Ni$_5$Al$_3$ (Cmmm) by DFT (r2SCAN) (remark: without LO-TO splitting) => ω$_{max}$(Γ) 408 cm^-1
HfCu$_2$ (I4/mmm) by SevenNet-0 (machine-learned potential) => E$_f$ -0.14 eV atom⁻¹
CuGaW2O6 (R3), -0.8% biaxial strain in the (0001) plane by DFT-PBEsol => electronic DOS in a window of about ±0.2 eV centered on the Fermi energy 0.489 states/eV per atom, strain energy 1.307 meV/atom, average of the two in-plane principal stresses (tension taken as positive) -2.635 GPa
KAgC$_2$ (P4/mmm), (110) in-plane biaxial strain of -1.5% by PET-OMat-S (machine-learned potential) => lowest optical-branch frequency at the BZ center (negative for an imaginary mode) 64.13 cm^-1
AsFCl2 (Cm), 4.5 GPa by rVV10 => lattice constant a 5.690 Å, lattice parameter b 9.854 Å, unit cell dimension c 3.871 Å, D$_{calc}$ 3.365 g cm⁻³, mean nearest-neighbour (NN) spacing 2.051 Å, shortest Cl nearest-neighbour distance 2.273 Å
ordered In$_{0.75}$Ga$_{0.25}$P (P$\bar{4}$3m) by BEEF-vdW => E$_f$ -0.25 eV atom⁻¹
CrFe$_4$Pd (F$\bar{4}$3m) by DFT-PBEsol (remark: doubtful; without LO-TO splitting) => ω$_{max}$(Γ) 374 cm^-1
Heusler Co$_2$MnGa, ε_[111] = +4.5%, uniaxial by PET-OMat-S (machine-learned potential) => lowest optical-branch frequency at the BZ center (negative for an imaginary mode) 193.0 cm^-1
TiSiC$_2$ (P6$_3$mc) by PET-OMAD-S (machine-learned potential) => bulk modulus B 181 GPa
trilithium antimonide (Li$_3$Sb) (Fm$\bar{3}$m), +3% equibiaxial strain in (001), other strain components zero by PBE0 => calculated band gap E$_g$ 1.63 eV [experimental value: unstrained Li3Sb (β, Fm-3m): band gap 1.25 eV]
ordered Ba$_{0.5}$Sr$_{0.5}$Ga (P4/mmm) by DFT-PBEsol => calculated band gap E$_g$ 0.00 eV
hcp titanium, +3% [11$\bar{2}$0]/[1$\bar{1}$00] shear strain by SCAN => electronic DOS in a window of about ±0.2 eV centered on the Fermi energy 0.985 states/eV per atom, mean Fermi velocity ⟨v$_F$⟩ 3.030 10⁵ m/s, strain energy 2.915 meV/atom, stress in shear 1.506 GPa
2H-copper aluminum dioxide, (11$\bar{2}$0) in-plane biaxial strain of +1% by DFT (r2SCAN) => strain energy 2.849 meV/atom, average of the two in-plane principal stresses (tension taken as positive) 4.880 GPa
TiCoSi (P$\bar{6}$2m) by DFT (r2SCAN) (remark: doubtful) => room-temperature resistivity 95.5 μΩ cm
NbNiCu$_2$ (P4mm), using the MoNiCu$_2$ cell parameters by hybrid DFT (HSE06) => calculated band gap E$_g$ 0.00 eV
Sc3InGa2N6 (P3m1) by DFT-PBEsol => E$_f$ -1.02 eV atom⁻¹
InAlGa2TeSe3 (Cm), +1.6% biaxial strain in the (100) plane, other dimensions held by r²SCAN+D3(BJ) (remark: without LO-TO splitting) => ω$_{max}$(Γ) 371 cm^-1
NiAu$_2$CuSn$_2$ (Immm) by hybrid DFT (HSE06) => calculated band gap E$_g$ 0.00 eV
Ga2AlP3 (P3m1), on the lattice of Ga2AlAs3 by hybrid DFT (HSE06) => calculated band gap E$_g$ 1.85 eV
Ge$_2$BiSbSe$_6$ (R3) by MACE-MPA-0+D3(BJ) (machine-learned potential) => E$_f$ -0.31 eV atom⁻¹
InGeTe$_3$ (P$\bar{3}$1m) by DD-RSH-CAM => calculated band gap E$_g$ 1.09 eV
Zn$_3$AlO$_4$ (I$\bar{4}$2m) by hybrid DFT (HSE06) (remark: doubtful: it includes the strain energy of another functional's geometry) => E$_f$ -1.77 eV atom⁻¹
HfNb2 (Cmmm) by PET-MAD-S 1.6 (machine-learned potential) => bulk modulus B 113 GPa
Ba$_3$Hf$_2$TiP$_6$ (C2/m) by DFT-PBEsol => electronic DOS in a window of about ±0.4 eV centered on the Fermi energy 0.266 states/eV per atom, G$_{Hill}$ 42.99 GPa, Young's modulus (Voigt–Reuss–Hill average) 108.7 GPa, max. Γ phonon freq. (computed cell) 318.9 cm^-1, energy of mixing ΔE$_{mix}$ (reference states: BaTiP$_2$ and BaHfP$_2$, both in space group R$\bar{3}$m) 7.844 meV/atom, Poisson's ratio (Voigt–Reuss–Hill average) 0.264